4H-silicon carbide, point defect Taᵢ, 4H polytype, charge 0, spin 1/2, about C3v symmetry / DD-PBE0 on HSE06 geometries / total spin population on the C atoms: 0.31 electrons / total spin population on the Si atoms: 0.33 electrons / total spin population on the Ta atoms: 0.36 electrons